First-principles data

PBEsol gives rock-salt SnP [Fm-3m] (remark: doubtful) a mean density of states in a window of roughly ±0.4 eV centred on EF of 0.334 states/eV per atom.